DFT results

GGA-PBEsol run on CsCl-type RuSc finished: unit-cell parameter a = 3.169 Å, ρ = 7.619 g/cm^3, avg. NN distance r_NN = 2.744 Å, minimum first-shell coordination distance d_min of Ru = 2.744 Å, longest Ru–neighbour distance in the first coordination sphere = 2.744 Å [measured: a = 3.203 Å (CsCl type), density = 7.4 g/cm³ (B2)]